* orthorhombic Pb3C2Ge (C222_1, no. 20): DFT (PBE) lattice parameter a 5.771 Å, length of lattice vector b 16.84 Å, lattice parameter c 5.716 Å, crystallographic density D_x 8.588 g cm⁻³, mean nearest-neighbour distance 2.410 Å, average distance between Ge and its 4 nearest neighbours 2.685 Å
* triclinic Ca2Mg4AsN3 (P1, no. 1): DFT (r2SCAN) lattice parameter a 3.690 Å, length of lattice vector b 6.565 Å, lattice parameter c 7.404 Å
* IrCu4Al5 (P4/m): DFT (PBEsol) lattice parameter a 6.587 Å, lattice parameter c 2.985 Å
* Ge5Si2C (P3m1), In substituting for Ge (site 4 of 5), 20% In: DFT (PBEsol) lattice parameter a 3.757 Å, lattice parameter c 13.22 Å, mean dopant–nearest-neighbour distance 2.188 Å, volume change per atom 4.056 %